Q: What does SevenNet-0 (machine-learned potential) give for CaPb2Te3 (space group Immm, No. 71)?
A: The volume per atom is 34.8 Å³ per atom.

Task: estimate the GGA-PBEsol result for LaLuV2O8 (space group P2/c, No. 13) (superlattice with a 2 + 2 repeat).
Answer: volume per atom 13.8 Å³ per atom

Task: estimate the HSE06 result for GaBiAl2O6 (space group R3) (1 + 1 superlattice).
Answer: volume per atom 10.1 Å³ per atom

Task: estimate the HSE06 result for Sr2Au3Al4As (space group P-4m2, No. 115).
Answer: volume per atom 21.4 Å³ per atom

Task: estimate the GGA-PBEsol result for Ti2ON (space group P-62m) (1 + 1 superlattice).
Answer: volume per atom 10.2 Å³ per atom

Q: What does GGA-PBEsol give for Au4In4BiSb (space group P-3m1) (1 + 1 superlattice)?
A: The volume per atom is 23.9 Å³ per atom.

Q: What does r²SCAN+rVV10 give for Sn2Zn2TeSSe2 (space group P3m1, No. 156) (superlattice with a 1 + 1 repeat)?
A: The volume per atom is 27.6 Å³ per atom.

Task: estimate the r²SCAN result for CuInSeS (space group Pm, No. 6) (superlattice with a 2 + 2 repeat).
Answer: volume per atom 22.8 Å³ per atom